Q: What does DD-RSH-CAM give for substitutional Co in diamond-cubic germanium?
A: The nearest-neighbour Co–Ge distance, charge state 0 is 2.44 angstrom, the displacement of Co from the lattice site in charge state 0 is 0.04 angstrom, the nearest-neighbour Co–Ge distance, charge state -1 is 2.41 angstrom, the displacement of Co from the lattice site in charge state -1 is 0.06 angstrom, the nearest-neighbour Co–Ge distance, charge state -2 is 2.41 angstrom and the displacement of Co from the lattice site in charge state -2 is 0.02 angstrom.